r2SCAN+rVV10 gives rhombohedral Sc4Pd2AgIn (space group R-3m) (remark: doubtful: it includes the strain energy of another functional's geometry) an enthalpy of formation of -0.65 eV/atom. vdW-DF predicts that cubic CrAg3Se4 (space group P-43m) (remark: doubtful: it includes the strain energy of another functional's geometry) has an enthalpy of formation of -0.07 eV/atom. PBEsol gives rhombohedral ordered In0.75Ga0.25As0.25Sb0.75 (space group R3m) an enthalpy of formation of -0.09 eV/atom. HSE06 predicts that tetragonal TiWN (space group I41md) (remark: doubtful: it includes the strain energy of another functional's geometry) has an enthalpy of formation of -0.77 eV/atom. PET-OMAD-S (machine-learned potential) gives tetragonal CdSn4Te5 (space group I4/m) an enthalpy of formation of -0.29 eV/atom. HSE06 gives tetragonal Rh2AgSi (space group P4/mmm) (remark: doubtful: it includes the strain energy of another functional's geometry) an enthalpy of formation of -0.61 eV/atom. PBEsol gives orthorhombic Fe5CoPdPt3 (space group Pmm2) an enthalpy of formation of -0.10 eV/atom. N12 predicts that orthorhombic BaCu2P4 (space group Fddd) (remark: doubtful: it includes the strain energy of another functional's geometry) has an enthalpy of formation of -0.47 eV/atom.